Q: What does DFT-r2SCAN give for Ca$_{2}$MgSr$_{6}$ (No. 136)?
A: The mean net atomic charge of Sr from Bader analysis is 0.76 e, the mean net atomic charge of Ca from Bader analysis is -1.28 e and the mean net atomic charge of Mg from Bader analysis is -1.99 e.

Q: What does DFT-r2SCAN give for GaMgRu (No. 107)?
A: The mean net atomic charge of Mg from Bader analysis is 1.58 e, the mean net atomic charge of Ru from Bader analysis is -1.45 e and the mean net atomic charge of Ga from Bader analysis is -0.13 e.